First-principles data

Crystal & Case & Theory & Remark & Quadrupole coupling C_Q of ¹⁷O [MHz] \\
\hline
amorphous 1:1:4 indium-gallium-zinc oxide & O atom (bonded to 3 In and 1 Zn; 3.90 Å from the defect) at interstitial H (charge -1; as a hydroxyl; nearest metals Ga at 2.5 Å, Zn at 2.7 Å, In at 2.8 Å, Ga at 3.4 Å and Zn at 3.6 Å) & HSE06 on r2SCAN geometries & such values missed their lab check; a learned potential made the glass; metals trap two of the electrons, and in HSE06 such forms are almost never as stable as charge +1; includes a lasting rearrangement of the glass & 2.53 \\
amorphous InGaZnO₄ & O atom (bonded to 2 In and 2 Ga; 2.96 Å from the defect) at an O vacancy (charge 0; the missing O was bonded to 2 Ga and 1 Zn; nearest metals Ga at 1.6 Å, Zn at 1.6 Å, Ga at 1.7 Å, Zn at 3.1 Å and In at 3.3 Å) & LAK on r2SCAN geometries & such values missed their lab check; a learned potential made the glass & 3.95 \\